First-principles data

Q: What does PBEsol+D3 give for BaTe2O6 (#63) (remark: doubtful: it includes the strain energy of another functional's geometry)?
A: The formation energy from the elements is -1.70 eV per atom.

Q: What does HSE06 give for a freestanding sheet of CrSiTe3 (chromium silicon telluride)?
A: The magnetization M is 0.60 Bohr magnetons per atom.

Q: What does PBE+D3 give for the (10-10) hexagonal cadmium telluride surface (t_film = 12.1 Å)?
A: The EA is 4.07 eV.
As measured, CdTe (zinc blende, F-43m) has an electron affinity of 4.3 eV.

Q: What does PBEsol give for the (0001) face of quartz (silica) (#154) (t_film = 10.9 Å)?
A: The EA is 4.65 eV.
Measurements on SiO2 (amorphous) find an electron affinity of 0.9 eV (300 K, approximate).

Q: What does PBE give for the (110) L21 AlFeCo2 surface (t_film = 4.0 Å) (remark: doubtful: it includes the strain energy of another functional's geometry)?
A: The surface energy σ is 2.24 J/m2.

Task: estimate the RPBE result for ZnIrHfCa (#216).
Answer: calculated VBM–CBM gap 0.00 eV

Task: estimate the PBEsol result for the (11-20) CoMn surface (#187) (t_film = 4.9 Å) (remark: doubtful).
Answer: density of states N(E) averaged over approximately EF ± 0.2 eV 1.759 states/eV per atom, spin polarization near the Fermi level -17.34 % and largest local spin magnetic moment μ_spin 3.097 μB

Task: estimate the PBE result for TiNbMo2 (C2/m).
Answer: cell length a 5.632 Å, lattice parameter b 8.830 Å and lattice parameter c 2.827 Å

Task: estimate the r²SCAN+D3(BJ) result for Se substituting for S (next to 3 Mo) in ZrMoS4 (P-6m2) (1 in 16) (remark: doubtful).
Answer: density of states N(E) averaged over approximately EF ± 0.4 eV 0.162 states/eV per atom

Q: What does PBE give for Al2In4As5N (#8)?
A: The average nearest-neighbor distance around N (CN = 2) is 1.910 Å and the average nearest-neighbor distance around As (CN = 2) is 2.560 Å.

Q: What does MACE-MPA-0 (machine-learned potential) give for the (10-10) CdZn2Hg3S3Se3 surface (#157) (t_film = 12.4 Å)?
A: The surface energy σ is 0.18 J/m2.

Q: What does PET-MAD-S 1.6 (machine-learned potential) give for LiNiO6I (P312)?
A: The K0 is 74 GPa.